According to r2SCAN, orthorhombic ordered Ba$_{0.375}$Sr$_{0.25}$Ca$_{0.375}$ in Pmmn, orthorhombic has a nearest neighbours (Ba–Ca) of 4.12 Å, a nearest neighbours (Ca–Ca) of 4.16 Å, a nearest neighbours (Ba–Sr) of 4.17 Å and a nearest neighbours (Sr–Ca) of 4.17 Å.

According to r2SCAN, ZnAl in R-3m has a nearest neighbours (Zn–Zn) of 2.71 Å and a nearest neighbours (Zn–Al) of 2.76 Å.

According to r2SCAN, monoclinic AgInSn$_{3}$ in C2/m, monoclinic has a nearest neighbours (Ag–Sn) of 2.95 Å and a nearest neighbours (Ag–In) of 2.98 Å.

At the r2SCAN level, tetragonal CaYPt$_{4}$Si$_{4}$ in P4mm, tetragonal shows a nearest neighbours (Pt–Si) of 2.38 Å, a nearest neighbours (Y–Pt) of 3.17 Å and a nearest neighbours (Ca–Si) of 3.19 Å.

According to r2SCAN, orthorhombic HfZn in Cmcm, orthorhombic has a nearest neighbours (Zn–Zn) of 2.52 Å and a nearest neighbours (Hf–Zn) of 2.83 Å.

At the r2SCAN+rVV10 level, triclinic C$_{9}$H$_{10}$ClFO$_{2}$S in P$\bar{1}$, triclinic shows a nearest neighbours (H–O) of 0.99 Å, a nearest neighbours (C–H) of 1.08 Å, a nearest neighbours (C–F) of 1.35 Å, a nearest neighbours (C–C) of 1.38 Å, a nearest neighbours (O–S) of 1.51 Å and a nearest neighbours (C–Cl) of 1.80 Å.

At the r2SCAN+U level, orthorhombic Mn$_{2}$ScO$_{5}$ in Pbam, orthorhombic shows a nearest neighbours (Mn–O) of 1.86 Å and a nearest neighbours (Sc–O) of 2.10 Å.

According to r2SCAN, tetragonal NbPd$_{2}$Pt$_{9}$ in P4/mmm, tetragonal has a nearest neighbours (Nb–Pt) of 2.76 Å, a nearest neighbours (Pt–Pt) of 2.76 Å and a nearest neighbours (Pd–Pt) of 2.77 Å.